KYZr2O6 (P4/mmm) / r²SCAN / mean electron effective mass 0.55 electron masses